Simulation summary

Q: What does r2SCAN give for SnYO2N in #185?
A: The atomic volume is 14 Å³/atom.